formula & symmetry & case & functional & remark & result & experimental value \\
\hline
monoclinic NbTaSr2O7 & Cm, #8 & biaxially strained by -4.5% in the (001) plane, cell otherwise fixed & GGA-PBEsol & - & ΔE vs. the undeformed cell 50.64 meV atom⁻¹; ⟨σ∥⟩ (tension positive) -11.43 GPa & - \\
tetragonal AgBSnO4 & I-4, #82 & - & r²SCAN & - & effective mass of electrons 0.35 m0 & - \\
rhombohedral Bi2CuRuO6 & R3, #146 & - & SevenNet-l3i5 (machine-learned potential) & not the ground state & frequency of the lowest Γ-point optical mode (negative values denote imaginary frequencies) 64.24 cm^-1 & - \\
ZrCoAs & F-43m & -2.4% biaxial strain in the (001) plane & r2SCAN-L & - & atomic volume 16.0 Å³/atom & - \\
Cu2ZnZrSe4 & I-4 & - & HSE & - & calculated direct band gap 2.214 eV; direction-averaged hole mass mh (harmonic mean) 0.709 m0 & - \\
monoclinic Re5S6Se4 & Cm, #8 & - & r2SCAN+D3(BJ) & - & D_calc 8.427 g/cm^3; avg. NN distance rNN 2.402 Å; unit-cell parameter a 12.84 Å; b lattice parameter 3.114 Å; unit-cell parameter c 14.76 Å; conventional unit cell angle β 106.0 deg & - \\
α-calcium fluoride & - & - & DFT-LDA & - & calculated Eg 7.34 eV & band gap 12.0 eV (fluorite) \\
hexagonal Te2Se & P63mc, #186 & uniaxially strained by +1% along [1-100] & DFT-LDA & - & ΔE vs. the undeformed cell 0.446 meV atom⁻¹; applied uniaxial stress (σ > 0 for tension) 0.495 GPa & - \\